Calculated properties

BeAl2O4 [P-3m1] by r2SCAN -> net spin moment 0.00 μB per atom
YBi2SbTe6 [C2/m] by r2SCAN+rVV10 -> formation energy from the elements -0.57 eV/atom